Computed values

## KBiSeTe (space group R3m), (11-20) surface, 4.4 Å film
r2SCAN results
γ_surf: 0.22 J/m2